Calculated properties

[r2SCAN] IrYP (I41md, tetragonal): bulk modulus = 157 GPa
[r²SCAN+U] Ni4Li3O8 (C2/m, monoclinic): magnetisation = 0.088 T
[r2SCAN] Ca10Ge6F (I-42m): states at the Fermi level = 0.70 per eV per atom
[r2SCAN] Pt3IrLa2As4 (P-4m2, tetragonal): field gradient Vzz (La) = -1.76 ×10²¹ V/m², field gradient's asymmetry (La) = 0.74, quadrupole coupling size (La) = 8.75 MHz, highest NQR line (La) = 1.76 MHz
[r2SCAN] Mg2AgGa9 (P4/mmm): reflectance (450 nm) = 85 %, reflectance (550 nm) = 85 %, reflectance (633 nm) = 89 %, reflectance (650 nm) = 89 %
[r²SCAN+rVV10] C16H20N4O4 (P-1): gap slope with pressure = -98.0 meV/GPa, calculated gap slope with log volume = 1.00 eV, calculated least direct gap slope with log volume = 0.77 eV, hydrostatic bulk modulus = 10.2 GPa
[HSE06] PbAsF5 (P1, triclinic): calculated least direct gap = 5.94 eV, calculated band gap with spin-orbit coupling = 5.28 eV, calculated least direct gap with spin-orbit coupling = 5.51 eV
[r2SCAN] Sr2Pd3Sb2 (C2/m): permittivity at 633 nm (ε1) = 1.2, permittivity at 633 nm (ε2) = 12